DFT results

Compound, Symmetry, Case, Method, E_vac − E_VBM [eV], lab value
MgZnO2, P3m1, "(11-20) surface, 8.2 Å film", PW91, 5.7, -
(010) Ba2LaNbO6 surface, "C2/m, no. 12", 6.1 Å film, PBE, 4.3, -
HgZnSe2, R3m, "(11-20) surface, 8.3 Å film", HSE06, 6.1, -
(010) CGeSi4 surface, "Imm2, no. 44", 3.6 Å film, PBE, 4.4, -
As2S3, P-1, "sheet, 2 layers", PBEsol+D3(BJ), 5.3, -
(11-20) Si2GeSn surface, "R3m, no. 160", "4.1 Å film, hydrogen-capped", r²SCAN, 5.2, -
AlBiO3, R-3, "(11-20) surface, 5.0 Å film", PBEsol, 5.9, -
(11-20) CdZnO2 surface, "P3m1, no. 156", 6.9 Å film, PBEsol, 5.9, -
(11-20) CuPt-ordered In2PAs surface, "R3m, no. 160", 10.6 Å film, HSE06, 5.4, -
Cs2O, R-3m, "(11-20) surface, 10.7 Å film", PBE+D3(BJ), 2.1, -
(11-20) CdAl2HfO6 surface, "P-3m1, no. 164", 3.4 Å film, HSE06@PBE, 7.8, -
wurtzite MgO, P63mc, "(11-20) surface, 9.9 Å film", r²SCAN, 5.9, MgO (Fm-3m): ionisation energy = 9.1 eV (UPS)